Within rev-vdW-DF2 on r2SCAN+rVV10 geometries, one silver atom on an unsupported 1H-MoSe$_{2}$ monolayer with two neighbouring columns of selenium removed (remark: not checked against measurements; leaving the opening costs more) is found to have a penetration barrier through the sheet from the landing site of 1.26 eV and a ΔE‡ for passage through the sheet from the most stable site of 1.49 eV. Within r2SCAN+rVV10, V adatom on free-standing 1H-MoS$_{2}$ monolayer with a Mo monovacancy (remark: not checked against measurements; a trap on the path costs more to leave; leaving the opening costs more) is found to have a penetration barrier through the sheet from the landing site of 0.02 eV. Within r2SCAN+rVV10, a single Au adatom on freestanding graphene with a six-atom vacancy where one complete ring is removed (remark: not checked against measurements; the atom falls into the opening, which then holds it; leaving the opening costs more) is found to have a penetration barrier through the sheet from the landing site of 0.00 eV. Within HSE06+rVV10 on r2SCAN+rVV10 geometries, a single Pd atom on unsupported monolayer hexagonal BN with one B vacancy at 6% equibiaxial tensile strain (remark: not checked against measurements; leaving the opening costs more) is found to have a penetration barrier through the sheet from the landing site of 0.56 eV. one Rh atom on free-standing single-layer 1H-MoS$_{2}$ with a lone substitutional Re on one Mo position was studied in r2SCAN+rVV10 (remark: not checked against measurements), where its penetration barrier through the sheet from the landing site equals 4.22 eV. one Na atom on free-standing monolayer 1H-MoSe2 with two Se vacancies, one in each face and as close as they can be was studied in rev-vdW-DF2 on r2SCAN+rVV10 geometries (remark: not checked against measurements), where its penetration barrier through the sheet from the landing site equals 4.25 eV. Within RPBE on r2SCAN+rVV10 geometries, one Al atom on free-standing monolayer 1H-MoS2 with two S vacancies, one in each face and as close as they can be, at 4% biaxial tension (remark: not checked against measurements) is found to have a penetration barrier through the sheet from the landing site of 1.80 eV. single Ru atom on Se-deficient freestanding monolayer 1T-HfSe$_{2}$, one Se atom removed from the top surface was studied in HSE06+rVV10 on r2SCAN+rVV10 geometries (remark: not checked against measurements; may not be converged; a trap on the path costs more to leave; assumes that the spin changes freely), where its top-to-bottom penetration barrier (E$_{b}$) from the as-landed adsorbed state equals 0.92 eV and its ΔE‡ for upward passage through the sheet, relative to the landing site on the lower face equals 1.28 eV. Within RPBE on r2SCAN+rVV10 geometries, one Ca atom on a free-standing pristine MoTe$_{2}$ monolayer with the trigonal prismatic 1H structure (remark: not checked against measurements; assumes that the spin changes freely) is found to have a penetration barrier through the sheet from the landing site of 2.07 eV. one Mn atom on free-standing graphene with a single C vacancy under 4% biaxial tensile strain was studied in rev-vdW-DF2 on r2SCAN+rVV10 geometries (remark: not checked against measurements; leaving the opening costs more), where its penetration barrier through the sheet from the landing site equals 1.37 eV. Within rev-vdW-DF2 on r2SCAN+rVV10 geometries, single Ca atom on freestanding h-BN monolayer with a 21.8° tilt grain boundary of pentagon-heptagon (5-7) pairs containing N-N bonds (remark: not checked against measurements) is found to have a top-to-bottom penetration barrier (E$_{b}$) from the as-landed adsorbed state of 3.14 eV and a ΔE‡ for upward passage through the sheet, relative to the landing site on the lower face of 4.07 eV. Within RPBE on r2SCAN+rVV10 geometries, one Cd atom on a free-standing pristine MoTe$_{2}$ monolayer with the trigonal prismatic 1H structure (remark: not checked against measurements; assumes that the spin changes freely) is found to have a penetration barrier through the sheet from the landing site of 3.01 eV. one Al atom on free-standing graphene with a single C vacancy whose 3 rim atoms are replaced by N was studied in rev-vdW-DF2 on r2SCAN+rVV10 geometries (remark: not checked against measurements; leaving the opening costs more), where its penetration barrier through the sheet from the landing site equals 1.93 eV. Cs adatom on porous free-standing graphene lacking one six-atom ring, with 6 in-plane O atoms taking the place of the rim atoms was studied in HSE06+rVV10 on r2SCAN+rVV10 geometries (remark: not checked against measurements; leaving the opening costs more), where its penetration barrier through the sheet from the landing site equals 0.25 eV. one Sr atom on unsupported monolayer h-BN with a four-atom pore (one B and its three neighbours missing) was studied in r2SCAN+rVV10 (remark: not checked against measurements), where its penetration barrier through the sheet from the landing site equals 1.51 eV. Within rev-vdW-DF2 on r2SCAN+rVV10 geometries, one K atom on free-standing monolayer h-BN with a V_B + 3 O complex (single B vacancy, 3 rim atoms replaced by O) (remark: not checked against measurements) is found to have a penetration barrier through the sheet from the landing site of 6.18 eV. Within RPBE on r2SCAN+rVV10 geometries, single Rh atom on free-standing ML 1T-PtS$_{2}$ with a top-bottom S vacancy pair at the shortest possible separation (remark: not checked against measurements; the empty opening is metastable) is found to have a penetration barrier through the sheet from the landing site of 1.79 eV. Within RPBE on r2SCAN+rVV10 geometries, Ta adatom on free-standing O-doped 1H-MoS$_{2}$ monolayer (one upper-face S replaced by O) (remark: not checked against measurements; a trap on the path costs more to leave; from below, a trap on the path costs more to leave) is found to have a top-to-bottom penetration barrier (E$_{b}$) from the as-landed adsorbed state of 2.13 eV and a ΔE‡ for upward passage through the sheet, relative to the landing site on the lower face of 1.25 eV. one Co atom on free-standing monolayer 1H-WSe2 with a vacancy of one W and three of its Se neighbours (cut from the upper face) was studied in HSE06+rVV10 on r2SCAN+rVV10 geometries (remark: not checked against measurements; assumes that the spin changes freely; leaving the opening costs more), where its top-to-bottom penetration barrier (E$_{b}$) from the as-landed adsorbed state equals 0.06 eV and its ΔE‡ for upward passage through the sheet, relative to the landing site on the lower face equals 0.13 eV. Within rev-vdW-DF2, one Ir atom on free-standing pristine monolayer 1H-TaS2 (remark: not checked against measurements; a trap on the path costs more to leave) is found to have a penetration barrier through the sheet from the landing site of 2.20 eV. Within RPBE on r2SCAN+rVV10 geometries, one W atom on defective free-standing monolayer 1H-MoS$_{2}$ (a single V_S in the upper face) under 4% biaxial tension (remark: not checked against measurements) is found to have a top-to-bottom penetration barrier (E$_{b}$) from the as-landed adsorbed state of 2.07 eV and a ΔE‡ for upward passage through the sheet, relative to the landing site on the lower face of 2.07 eV. single Ni atom on freestanding pristine monolayer InSe was studied in HSE06+rVV10 on r2SCAN+rVV10 geometries (remark: not checked against measurements; a trap on the path costs more to leave), where its penetration barrier through the sheet from the landing site equals 0.81 eV. Within r2SCAN+rVV10 on rev-vdW-DF2 geometries, single Pt atom on free-standing ML 1H-TaS$_{2}$ with one empty S column (remark: not checked against measurements; leaving the opening costs more; noisy, as this method makes the sheet falsely magnetic) is found to have a penetration barrier through the sheet from the landing site of 1.02 eV. Within r2SCAN+rVV10, one palladium atom on an unsupported 1H-MoSe$_{2}$ monolayer with two neighbouring columns of selenium removed (remark: not checked against measurements; leaving the opening costs more) is found to have a penetration barrier through the sheet from the landing site of 0.26 eV.